{"formula": "reaction Mo((CH3)3CN)2Cl* → Mo((CH3)3CN)2* + Cl* on Mo(110)", "xc": "RPBE//rev-vdW-DF2", "remark": "this method puts whole depositions too far uphill; a ligand is bound by another atom than usual", "reaction energy at infinite separation of the adsorbed species [eV]": -0.79}
{"formula": "rhombohedral LiNbO3", "sg": "#161", "case": "LiNbO3-type structure, in hydrostatic tension", "xc": "r2SCAN meta-GGA", "min. phonon freq. (4% avg. linear strain, small-supercell q-points, excl. Γ acoustic modes, imaginary if < 0) [THz]": 2.78}
{"formula": "aqueous Si-O scission with the HF/H3O⁺ pair as the etchant (Si(OH)2F-OSiH3 cluster for SiO2)", "case": "extra explicit H2O: 3, etchant: 1 mol/L, preassociated, mechanism: associative", "xc": "DLPNO-CCSD(T)/CBS//B3LYP-D4 plus ωB97M-V/SMD solvation", "remark": "this method missed its lab check", "ΔG of the reactant complex vs. separated reactants (25 °C) [kJ mol⁻¹]": 26.4, "free energy of TS1 (Si–F formation with H transfer) relative to the isolated reactants at 25 °C [kJ mol⁻¹]": 60.2, "Gibbs energy change from the separated reactants to the first intermediate (adduct) at 25 °C [kJ mol⁻¹]": 34.9, "free energy of intermediate 2 (an adduct) with respect to the isolated reactants at 25 °C [kJ mol⁻¹]": 32.2, "Gibbs free energy of TS3 (Si-O bond cleavage) relative to the separated reactants at 25 °C [kJ mol⁻¹]": 40.4, "Gibbs free energy change from the separated reactants to the product complex at 25 °C [kJ mol⁻¹]": 16.3}
{"formula": "hexagonal TaN", "sg": "#187", "case": "WC-type, [2-1-10] tension under a constant hydrostatic pressure of 4 GPa, other stress components relaxed, stress and strain relative to the hydrostatic state", "xc": "DFT (PBEsol)", "true stress at 15% tensile strain [GPa]": 58.3, "true stress at 17.5% tensile strain [GPa]": 62.7, "true stress at 20% tensile strain [GPa]": 65.5, "true stress at 22.5% tensile strain [GPa]": 66.6, "true stress at 25% tensile strain [GPa]": 66.5, "true stress at 26.2% tensile strain [GPa]": 66.3}
{"formula": "pair of neutral Ar and Ru atoms in vacuum", "case": "lowest-energy state found, μ > 0 for Ru(δ+) polarity", "xc": "scalar-relativistic r²SCAN", "electric dipole moment μ(r = 1.2 Å) [D]": 0.96, "electric dipole moment μ(r = 1.3 Å) [D]": 0.94, "electric dipole moment μ(r = 1.4 Å) [D]": 0.77, "electric dipole moment μ(r = 1.5 Å) [D]": 0.58, "electric dipole moment μ(r = 1.6 Å) [D]": 0.58, "electric dipole moment μ(r = 1.8 Å) [D]": 0.16}
{"formula": "CaPtIn", "sg": "Pnma", "case": "r2SCAN structure, axes b < a < c", "xc": "HSE06 hybrid DFT", "G/A (ballistic) across (111) [×10¹⁵ S/m²]": 0.513}
{"formula": "gaseous FeS", "case": "name: iron monosulfide", "xc": "B2GP-PLYP-D3(BJ)//ωB97X-D3(BJ)", "remark": "the triplet is spin-contaminated, so the true gap may differ much", "spin-state splitting E_triplet − E_quintet (no ZPE) [eV]": 0.96}
{"formula": "pair of neutral Cl and I atoms in vacuum", "case": "collision: head-on, energy: CM frame, electronic state: lowest found", "xc": "scalar-relativistic PBE0", "remark": "not checked against measurements", "closest-approach distance at 1 eV [Å]": 1.859, "closest-approach distance at 3 eV [Å]": 1.781, "closest-approach distance at 10 eV [Å]": 1.621, "closest-approach distance at 30 eV [Å]": 1.411, "closest-approach distance at 100 eV [Å]": 1.128, "closest-approach distance at 300 eV [Å]": 0.846}